Simulation summary

* pseudomorphic Pt on Au(110): DFT-PBEsol (remark: the same calculation in r2SCAN+rVV10 missed its lab check on wetting) energy cost per film atom of growing monolayer 1 from strain-free bulk metal (negative when wetting is favoured) 0.75 eV, change in surface energy on adding the first monolayer, relative to the bulk metal 1.03 J/m^2, overlayer-to-subsurface energy difference per atom, E<sub>sub</sub> − E<sub>surf</sub>, for the first ML capped by one substrate layer -0.43 eV
* periclase (magnesia), Fe<sub>Mg</sub>: DFT-r2SCAN unpaired electron count at charge +3 3, unpaired electron count at charge +1 5, unpaired electron count at charge 0 4, unpaired electron count at charge -1 3, Fe local moment for q = +3 (PAW sphere) 2.66 μB, Fe local moment for q = +1 (PAW sphere) 4.10 μB